DFT results

1. N5 Ta2 V1 in P2_1/c, #14: r²SCAN energy above the lowest-energy combination of other phases 116 meV/atom, E_coh 6.64 eV/atom
2. Sc3Co3Ge2As in P-62m: r²SCAN energy above the lowest-energy combination of other phases 80 meV/atom, total density of states (TDOS) at E_F 0.28 per eV per atom
3. KLiO2 in C2/m: r²SCAN energy above the lowest-energy combination of other phases 23 meV/atom
4. Mn1 O5 Si1 Y1 in C2/c, #15: r²SCAN energy above the lowest-energy combination of other phases 19 meV/atom